{"compound": "CrFr₂I₄", "space_group": "I4/mmm", "method": "r²SCAN+U+rVV10", "mean Bader charge on francium atoms [e]": 0.83, "mean Bader charge on chromium atoms [e]": 1.10, "mean Bader charge on iodine atoms [e]": -0.69}